Calculated properties

BaCaPd$_4$As$_4$ (No. 139) by WC (remark: doubtful: it includes the strain energy of another functional's geometry) → energy of mixing from BaPd2As2 and CaPd2As2 in the P4/mmm structure 14.76 meV/atom